GGA-PBE predicts that ordered Sc₀.₅Al₀.₅N in R3̄m (+2% biaxial strain in the (11-20) plane, other dimensions held) has a mean distance to the nearest neighbour of 2.147 Å, a shortest distance from N to its first shell of neighbours of 2.117 Å and a longest distance from N to its first shell of neighbours of 2.247 Å.
MACE-MPA-0 (machine-learned potential) predicts that AgCoOS in R3m has a lowest optical phonon at the zone centre (negative if imaginary) of 47.19 cm⁻¹.
GGA-PBEsol predicts that TiWO₅ in Amm2 has a density of 5.728 g/cm³, a mean distance to the nearest neighbour of 1.876 Å, a lattice constant a of 3.757 Å, a lattice constant b of 3.791 Å and a mean distance from the Ti site to its 6 nearest neighbours of 1.995 Å.
GGA-PBE predicts that AgCu₅I₆ in Pm (+1.5% uniaxial strain along [010], other dimensions held) has a mean distance to the nearest neighbour of 2.661 Å, a shortest distance from I to its first shell of neighbours of 2.630 Å and a longest distance from I to its first shell of neighbours of 2.834 Å.
HSE06@PBE predicts that ordered ZnSe₀.₅Te₀.₅ in Pm (-0.75% biaxial strain in the (001) plane) has a calculated smallest direct gap of 1.885 eV. In experiments on unstrained ZnSe0.5Te0.5 (alloy, F-43m), the band gap is 2.12 eV.
GGA-PBEsol predicts that a sheet of H2ZnO2 (+0.5% biaxial strain in its plane) has a lowest optical phonon at the zone centre (negative if imaginary) of 228.1 cm⁻¹.
PET-OMAD-S (machine-learned potential) gives Mn₆IrPd in P6̄m2 (+0.8% uniaxial strain along [0001]) a volume of 11 Å³ per atom.
PBE+U gives Bi₂Ni₂Al₂O₉ in Pbam a largest spin moment on one atom of 1.260 μB.
GGA-PBE gives WP₂ in P6₃/mmc an energy of formation of -0.4 eV per atom.
HSE06@PBE predicts that ordered SnS₀.₂₅Se₁.₇₅ in C2 has a calculated band gap of 2.2 eV.
PET-MAD-S 1.6+D3(BJ) (machine-learned potential) gives CdI2-type PtO₂ (+3.6% biaxial strain in the (0001) plane) a lowest optical phonon at the zone centre (negative if imaginary) of 483.4 cm⁻¹.
r2SCAN+SOC predicts that ZrN in P6₃/mmc (remark: doubtful) has a density of states within about 0.2 eV of the Fermi level of 0.289 states/eV per atom and a mean Fermi velocity of 5.862 10⁵ m/s.